Simulation summary

When the reaction O-SiMe3* + NH2 → O-SiMe2(CH2)* + NH3 (hydrogen abstraction by a radical; following O-H* + SiMe3(NMe2) → O-SiMe3* + HNMe2; the grafted Si is bonded to one O of the surface) on α-cristobalite SiO₂(101) with 4.9 single Si-OH groups per nm² (1.63 nm² cell) is calculated with transition-state theory on r2SCAN+rVV10 (remark: not checked against measurements; depends on whether the radical takes a hydrogen bond), the log₁₀ of the first-order rate constant for reaction from the adsorbed state, in s⁻¹, at 300 °C is 8.5 and the log₁₀ of the first-order rate constant for reaction from the adsorbed state, in s⁻¹, at 400 °C is 9.2.

We ran transition-state theory on rev-vdW-DF2//r2SCAN+rVV10 on the reaction CH3* + H* → CH4(g) (recombinative desorption) at the two atoms of the upper terrace's last dimer (Ge-CH3 and Ge-H) on otherwise H-terminated Si(001)-(2×1) with rebonded SB steps (4.73 nm² cell) (remark: r2SCAN+rVV10 missed its lab check on barriers) and found that its log10 of the rate constant in s⁻¹ at 400 °C is -2.1, its log10 of the rate constant in s⁻¹ at 600 °C is 1.5, its log10 of the rate constant in s⁻¹ at 800 °C is 3.8 and its log10 of the rate constant in s⁻¹ at 1000 °C is 5.3.

We ran transition-state theory on HSE06-D3(BJ)//r2SCAN+rVV10 on the reaction SnCl2(g) → SnCl2* (addition to dangling bonds; the Sn atom bridges the two sites) at two bonded surface atoms (bare Si and bare Si) on Si(110) with H termination away from the reaction site (1.25 nm² cell) (remark: r2SCAN+rVV10 missed its lab check on barriers; a barrierless path may exist; a lower path may exist) and found that its log₁₀ of the first-order rate constant for reaction from the adsorbed state, in s⁻¹, at 400 °C is 11.0, its log₁₀ of the first-order rate constant for reaction from the adsorbed state, in s⁻¹, at 600 °C is 11.3, its log₁₀ of the first-order rate constant for reaction from the adsorbed state, in s⁻¹, at 800 °C is 11.5 and its log₁₀ of the first-order rate constant for reaction from the adsorbed state, in s⁻¹, at 1000 °C is 11.7.

We ran transition-state theory on r2SCAN+rVV10 on the reaction OMe* → O* + CH3* (ligand's decomposition on a metal; following MeOH → OMe* + H) on clean Ru(0001) (1.01 nm² cell) and found that its log10 of the rate constant in s⁻¹ at 100 °C is -4.2, its log10 of the rate constant in s⁻¹ at 200 °C is -0.5, its log10 of the rate constant in s⁻¹ at 300 °C is 1.9 and its log10 of the rate constant in s⁻¹ at 400 °C is 3.5.

We ran transition-state theory on rev-vdW-DF2//r2SCAN+rVV10 on the reaction N2H4 → NHNH2* + H* (dissociative adsorption) on bare Ir(111) (1.02 nm² cell) (remark: r2SCAN+rVV10 missed its lab check on barriers) and found that its log₁₀ of the first-order rate constant for reaction from the adsorbed state, in s⁻¹, at 100 °C is 5.6, its log₁₀ of the first-order rate constant for reaction from the adsorbed state, in s⁻¹, at 200 °C is 7.1, its log₁₀ of the first-order rate constant for reaction from the adsorbed state, in s⁻¹, at 300 °C is 8.1 and its log₁₀ of the first-order rate constant for reaction from the adsorbed state, in s⁻¹, at 400 °C is 8.8.

When the reaction PH2* → PH* + H* (decomposition of an adsorbed fragment; the group's H moves to a surface Ge atom that is two bonds from its site, and its P atom bonds to a surface Ge atom that is two bonds from its site) at the two atoms of one dimer (Ge-PH2 and Ge-H) on otherwise clean Ge(001)-2×1 with its in-plane lattice constant strained by −1.5% (2.48 nm² cell) is calculated with transition-state theory on rev-vdW-DF2//r2SCAN+rVV10 (remark: r2SCAN+rVV10 missed its lab check on barriers; a state with two lone dangling bonds may have a lower, spin-polarized form; its electronic state is in doubt; the path was followed in a higher electronic state), the log10 of the rate constant in s⁻¹ at 300 °C is 2.3, the log10 of the rate constant in s⁻¹ at 400 °C is 3.9 and the log10 of the rate constant in s⁻¹ at 500 °C is 5.1.

We ran transition-state theory on HSE06-D3(BJ)//r2SCAN+rVV10 on the reaction O-H* + SiMe3(NMe2) → O-SiMe3* + HNMe2 (first ligand exchange) on hydroxylated α-Al2O3(0001), with 5.1 terminal OH and 5.1 bridging OH per nm² (1.37 nm² cell) (remark: r2SCAN+rVV10 missed its lab check on barriers) and found that its log₁₀ of the first-order rate constant for reaction from the adsorbed state, in s⁻¹, at 100 °C is 2.4, its log₁₀ of the first-order rate constant for reaction from the adsorbed state, in s⁻¹, at 200 °C is 4.5, its log₁₀ of the first-order rate constant for reaction from the adsorbed state, in s⁻¹, at 300 °C is 5.9 and its log₁₀ of the first-order rate constant for reaction from the adsorbed state, in s⁻¹, at 400 °C is 6.9.

When the reaction CH3* + H* → CH4(g) (recombinative desorption) at two neighbouring top atoms (Ga-CH3 and Ga-H) on GaN(0001) under −1.5% lateral strain with an adlayer of hydrogen outside the reaction site (H on three top atoms in four, 1.02 nm² cell) is calculated with transition-state theory on RPBE//r2SCAN+rVV10 (remark: r2SCAN+rVV10 missed its lab check on barriers), the log10 of the rate constant in s⁻¹ at 700 °C is 1.0, the log10 of the rate constant in s⁻¹ at 900 °C is 3.0 and the log10 of the rate constant in s⁻¹ at 1100 °C is 4.5.

We ran transition-state theory on RPBE//r2SCAN+rVV10 on the reaction Sn (second layer) + Si (top layer) → Sn (top layer) + Si (second layer) (direct exchange between the top two layers; the two bonded atoms swap places directly, with no adatom or vacancy to help) on Cl-covered Si(001)-2×1, strained by +1.5% in its plane (2.44 nm² cell) (remark: not checked against measurements) and found that its log10 of the rate constant in s⁻¹ at 400 °C is -9.3, its log10 of the rate constant in s⁻¹ at 600 °C is -4.0, its log10 of the rate constant in s⁻¹ at 800 °C is -0.8 and its log10 of the rate constant in s⁻¹ at 1000 °C is 1.5.

We ran transition-state theory on ωB97M-V//r2SCAN+rVV10 with a CCSD(T) cluster correction on the reaction N-H* + SiMe3Cl → N-SiMe2Cl* + CH4 (first ligand exchange) on β-Si₃N₄(0001) substrate with reactive-site densities of 6.0 NH₂/nm² and 6.0 NH/nm² (1.50 nm² cell) (remark: r2SCAN+rVV10 missed its lab check on barriers; a higher saddle may lie on the way) and found that its log₁₀ of the first-order rate constant for reaction from the adsorbed state, in s⁻¹, at 300 °C is -9.3 and its log₁₀ of the first-order rate constant for reaction from the adsorbed state, in s⁻¹, at 400 °C is -6.3.